Simulation summary

r2SCAN with HSE06 band edges gives Se vacancy in ZnBeSe2 (I-42d) (remark: further charges may be stable) a transition level above valence band (+2/0) of 1.31 eV, a transition level below conduction band (+2/0) of 2.30 eV, a transition level above valence band (0/-2) of 2.96 eV and a transition level below conduction band (0/-2) of 0.65 eV.
DFT-r2SCAN predicts that Ti as a dilute alloying solute in intermetallic Cu3Sn (P6_3/mmc, #194) (remark: it replaces Cu; with a chemical potential of 0.0 eV for the replaced atom) has a heat of solution from its element of -0.08 eV.
r2SCAN with HSE06 band edges predicts that the Va_Ba defect in Ba2Na2O2S4U (P-1, #2) (remark: further charges may be stable) has a transition level above valence band (+2/0) of 0.77 eV, a transition level below conduction band (+2/0) of 1.79 eV, a transition level above valence band (0/-2) of 1.16 eV and a transition level below conduction band (0/-2) of 1.40 eV.
DFT-HSE06 predicts that the (11-1) BaMoO6Se surface (P2_1/c, #14) (O-terminated, with BaOSe and O beneath, from the bulk band edges) has an electron affinity of 2.8 eV.